{"compound": "Mg2Ru2Sn", "system": "(100)-oriented slab, slab thickness of about 10 Å, indexed in the ordered cell, Mg atoms nearest the surface replaced with Ag", "method": "DFT-HSE06", "remark": "doubtful: the cells may be in different spin or electronic states, so their differences needn't come from the stated change", "density of states within about 0.2 eV of the Fermi energy [states/eV per atom]": 0.369}
{"compound": "(100) ScNbPt2Sn2 surface", "space_group": "Pmn21", "system": "slab thickness = 8.8 Å", "method": "rev-vdW-DF2", "remark": "doubtful: the gap is so narrow that the bands may be crossed or inverted", "calculated minimum direct band gap [eV]": 0.135}
{"compound": "Ba2SbH", "space_group": "P4/nmm", "method": "DFT-PBEsol", "volume per atom [Å3/atom]": 30.7}
{"compound": "(100) Nb2MnSi2 surface", "space_group": "P4/mbm", "system": "slab thickness = 9.5 Å", "method": "HISS", "remark": "not the ground state; doubtful: it includes the strain energy of another functional's geometry", "E_surf [J/m^2]": 2.71}
{"compound": "(001) Ti5Se4 surface", "space_group": "I4/m", "system": "slab thickness = 5.1 Å", "method": "DFT-HSE06", "remark": "doubtful: it includes the strain energy of another functional's geometry", "E_surf [J/m^2]": 1.19}
{"compound": "In7AlAs3Sb5", "space_group": "P3m1", "system": "neutral Al interstitial, 48-atom cell, from the pure elements", "method": "DFT-PBEsol", "remark": "doubtful", "ΔEf [eV]": 1.36}
{"compound": "Li2BaGeO4", "space_group": "I-42m", "system": "Ga substitutional on Ge (Ga_Ge), 12.5% Ga substitution", "method": "DFT-PBEsol", "total magnetic moment per cell [μ_B]": 0.998, "highest spin moment of any atom [μ_B]": 0.131}
{"compound": "Hg7SeTe6", "space_group": "Cm", "system": "neutral vacant Hg site (Va_Hg) (site 3 of 7), 42-atom cell, μi = μi(pure element)", "method": "PET-OMAD-S (machine-learned potential)", "ΔEf [eV]": 1.44}
{"compound": "BaIrNiSi2", "space_group": "I-4m2", "system": "Ru substituting for Ir, 1 in 5", "method": "DFT-PBEsol", "substitutional energy [eV]": 0.29}
{"compound": "Na2FeSe2", "space_group": "Ibam", "method": "DFT (LDA)", "remark": "not the ground state", "highest spin moment of any atom [μ_B]": 3.095}
{"compound": "(010) NbSi2C3 surface", "space_group": "Imm2", "system": "slab thickness = 9.7 Å", "method": "v2-sregTM", "calculated electronic band gap [eV]": 0.00}
{"compound": "MgLaZnIn2", "space_group": "I-4m2", "system": "(100) surface, 6.7 Å film", "method": "DFT-r2SCAN", "E_vac − EF [eV]": 3.67}